Formula  Space group  System  measured  Functional  Remark  Magnetic moment per atom [μB per atom]
CeCoSb2  #129  parallel (FM) spin order  -  DFT (LDA)  -  0.2
ordered MnSe0.5Te0.5  #59  ε_biax = +3% in the (001) plane  -  DFT-HSE06  not the ground state  2.5
VSnNbS6  #8  -  -  HSE06+D3(BJ)  -  0.2
Ni8Mg  #139  using the Ni8Al cell parameters  -  DFT-r2SCAN  -  0.5
Cs2CrClBr5  #107  ε_biax = -1.2% in the (001) plane  -  AM05  -  0.3
CuV3O8  #12  ε_biax = +0.5% in the (010) plane  -  DFT-HSE06  doubtful: the result may have an error that comes from the set-up or the analysis  0.0
MnFeB8  #10  -  -  r2SCAN+SOC  -  0.1
RhPtNiGa  #216  ε_biax = +1.5% in the (110) plane  -  DFT-HSE06  -  0.3
Nb4Mo2Co7  R3m  +3.6% biaxial strain in the (0001) plane  -  DFT-r2SCAN  -  0.8
Fe9Al2Ga  #12  atomic ordering with Immm symmetry  -  HSEsol  doubtful: the cells may be in different spin or electronic states, so their differences needn't come from the stated change  2.0
Hf2Ti2Mn3Ir  #47  -  -  BEEF-vdW  -  0.1
CoRu2Sb  #225  -  -  DFT-PBEsol  -  0.7
B20 MnSi  -  +1.5% strain along [001], no Poisson relaxation  unstrained MnSi (P213): saturation moment per atom = 0.2 μB (below Curie temperature)  EV93  -  0.5
TiFeB2  P21/c  -  -  DFT-r2SCAN  -  0.5
CaFe3O4  #167  -  -  DFT-r2SCAN  -  0.0
Fe2Co2Cu5Au3  #8  ε_biax = -0.5% in the (001) plane  -  HSE12s  -  0.9